{"formula": "TaC", "sg": "Fm3̄m, cubic", "case": "F bound to the Ta vacancy", "xc": "r2SCAN+rVV10 on rescaled r2SCAN geometries", "remark": "not checked against measurements", "log10 of the vacancies per host atom needed to trap half of the F (100 °C)": -40.4, "log10 of the vacancies per host atom needed to trap half of the F (400 °C)": -22.7, "log10 of the vacancies per host atom needed to trap half of the F (800 °C)": -14.5}